Computed values

| Crystal | Space group | System | Theory | Result |
|---|---|---|---|---|
| tetragonal LiLa2CuO2S2 | No. 115 | +1.6% biaxial strain in the (100) plane, other dimensions held | HISS | calculated band gap 3.72 eV |
| Mg4LaY | F-43m | -1.5% biaxial strain in the (110) plane | PET-MAD-S 1.6 (machine-learned potential) | volume 26.5 Å³ per atom |
| tetragonal intermetallic Ag2CuIn | No. 123 | - | DFT-HSE06 | calculated band gap 0.00 eV |
| CrGa2 | P6/mmm | - | MACE-MPA-0 (machine-learned potential) | elastic constant C11 113.7 GPa; elastic constant C12 116.1 GPa; elastic constant C13 28.09 GPa; elastic constant C33 100.5 GPa; elastic constant C44 35.69 GPa |
| monoclinic barium tungsten phosphide BaWP3 | No. 12 | - | DFT-r2SCAN | density of states within about 0.2 eV of the Fermi level 0.328 states/eV per atom |
| trigonal MgTlAsCl6 | No. 149 | - | PET-OMat-S (machine-learned potential) | bulk modulus 18 GPa |
| monoclinic RbHS | No. 11 | +1.5% biaxial strain in the (010) plane | DFT-PBEsol | volume 25.9 Å³ per atom |
| tetragonal hafnium titanium platinum phosphide HfTi2Pt4P4 | No. 121 | - | DFT-HSE06 | calculated band gap 1.53 eV |